Computed values

- rhombohedral BiGaF6 (R-3): r²SCAN energy separation ΔE to the next valence band 1.37 eV
- monoclinic Ba4Te3F2 (C2/m): r2SCAN+rVV10 energy separation ΔE to the next valence band 0.07 eV
- orthorhombic C10H6Br2 (Pnma): r2SCAN+rVV10 energy separation ΔE to the next valence band 0.00 eV
- BaPtCl6 (R-3m): r2SCAN+rVV10 energy separation ΔE to the next valence band 0.12 eV